At the DFT (r2SCAN) level, interstitial P (P_i) diffusion in titanium aluminum nitride TiAlN2 (I41/amd) (kick-out ground state (P substituting for N, the N ejected), highest-energy transition state of the three-dimensional diffusion network, 2 N, 1 Al and 1 Ti neighbours of P, Al atoms pushed off their sites) shows a nearest P–N separation of 1.79 Å, a nearest P–Al separation of 2.01 Å, a nearest P–Ti separation of 2.05 Å, a distance from P to the nearest ideal Al lattice site (vacant) of 1.24 Å and a phosphorus hopping distance of 1.28 Å.